1. orthorhombic Cs2WO(O2)F4 (space group Cmc21): r2SCAN+rVV10 volume 19 Å³/atom
2. CaLaSi2 (space group Pmmn), (001) surface, another cut: r²SCAN surface energy 0.7 J/m2
3. monoclinic CuMgBeAlS4 (space group Pc): r²SCAN energy of formation -1.2 eV/atom
4. rhombohedral HfTaN3 (space group R-3): r²SCAN energy of formation -1.5 eV/atom
5. rhombohedral Ca3Ga2As2S2 (space group R-3m): r²SCAN volume 23 Å³/atom
6. orthorhombic SrTe2O7 (space group Imma), element: O, face: (1 1 0): r²SCAN energy of a vacancy of O in a face -0.21 eV
7. orthorhombic dialuminum trisulfide (space group Pbcn): GGA-PBEsol calculated least direct gap 2.82 eV; vs measured: Al2S3 (P61): band gap = 4.1 eV
8. tetragonal CaCdBe2F8 (space group I-4): r²SCAN net moment 0.0 μB/atom
9. chalcopyrite BeSiSb2: HSE06+D3 net moment 0.0 μB/atom
10. orthorhombic indium orthotantalate (space group Cmmm): DFT-LDA energy of formation -2.6 eV/atom
11. orthorhombic La2IrO6 (space group P212121): r²SCAN volume 15 Å³/atom
12. orthorhombic indium orthophosphate (space group Imma): HSE calculated band gap 5.1 eV; vs measured: InPO4 (orthorhombic, Cmcm): band gap = 4.5 eV